Q: What does DFT (LDA) give for Al4As3P (P-43m)?
A: The ne − no is 0.000.

Q: What does DFT-PBE give for sulvanite-type copper vanadium selenide?
A: The ne − no is 0.000.

Task: estimate the DFT-PBE result for AlB3P4 (No. 215).
Answer: ne − no 0.000

Q: What does DFT-PBEsol give for Zn4TeSe3 (No. 215)?
A: The ne − no is 0.000.